First-principles data

| compound | space group | system | functional | remark | result |
|---|---|---|---|---|---|
| Ba₂RuSnO₆ | Fm3̄m | neutral O vacancy (V_O), cell size N_atoms = 30 | PBEsol | - | density of states within about 0.4 eV of the Fermi energy 0.380 states/eV per atom; spin polarisation in the vicinity of the Fermi level -66.61 %; net magnetic moment of the simulation cell (spin only) 6.536 μ_B; largest local spin magnetic moment μ$_{spin}$ 1.306 μ_B |
| Ti2Si2MoC5 | R3m | - | HSE12 | - | density of states within about 0.4 eV of the Fermi energy 0.223 states/eV per atom |
| Hf$_2$TaS$_2$Se$_4$ | #156 | neutral Se-on-S antisite (next to 3 Ta), 36-atom simulation cell | r2SCAN+rVV10+SOC | - | density of states within about 0.4 eV of the Fermi energy 0.266 states/eV per atom |
| RhZn2Ga | P63/mmc | - | r2SCAN | - | density of states within about 0.4 eV of the Fermi energy 0.432 states/eV per atom |
| CaLaAuCu | #216 | neutral Au-on-La antisite, 32-atom simulation cell | r2SCAN | - | density of states within about 0.4 eV of the Fermi energy 0.640 states/eV per atom |
| IrGaO$_4$ | #109 | C incorporated on the O sublattice (next to 2 Ga and 1 Ir), dopant: C, 12.5% | PBEsol | - | density of states within about 0.4 eV of the Fermi energy 0.370 states/eV per atom |
| MgLa2Zn3Al4 | C222 | Sn substituting for Al (site 1 of 3), 1 in 12 | WC | - | density of states within about 0.4 eV of the Fermi energy 0.336 states/eV per atom |
| Sc$_5$PSe$_4$ | #87 | Cl incorporated on the Se sublattice, site fraction 1/12 | r2SCAN | - | density of states within about 0.4 eV of the Fermi energy 0.476 states/eV per atom |
| Fe$_4$PdPt$_4$ | #139 | - | HISS | doubtful: the cells may be in different spin or electronic states, so their differences needn't come from the stated change | density of states within about 0.4 eV of the Fermi energy 0.257 states/eV per atom; spin polarisation in the vicinity of the Fermi level -33.27 %; largest local spin magnetic moment μ$_{spin}$ 3.579 μ_B |
| Pd4In3Al | P4/mmm | Mg substituting for In (next to 1 Al, 5 In and 8 Pd), 1 in 12 | r2SCAN+SOC | - | density of states within about 0.4 eV of the Fermi energy 0.297 states/eV per atom |
| La$_3$Pd$_2$CuIn$_3$ | #157 | neutral Pd-on-In antisite, 27-atom simulation cell | r2SCAN | - | density of states within about 0.4 eV of the Fermi energy 0.578 states/eV per atom |
| B2 RhIn | - | Si incorporated on the In sublattice, dopant: Si, 12.5% | HSE06 | - | density of states within about 0.4 eV of the Fermi energy 0.473 states/eV per atom |